Computed values

Formula	Space group	Method	Result
monoclinic MgSi$_{16}$O$_{32}$	P2/m	HSE06	calculated energy gap 3.25 eV
tetragonal Y$_2$Hf$_3$Te$_2$	I4/mmm	r2SCAN	magnetization M 0.00 Bohr magnetons per atom